| compound | case | functional | remark | distance from O to C (the 2 nearest C) [Å] | stretching force constant between O and C (the 2 nearest C) [eV/Å²] | distance from O to C (the 3rd to 4th nearest C) [Å] | stretching force constant between O and C (the 3rd to 4th nearest C) [eV/Å²] |
|---|---|---|---|---|---|---|---|
| cubic diamond (C) | substitutional O, in the q = -2 charge state | DFT (PBEsol) | from a small supercell, whose images affect the defect strongly | 1.37 | 20.2 | 2.10 | 9.7 |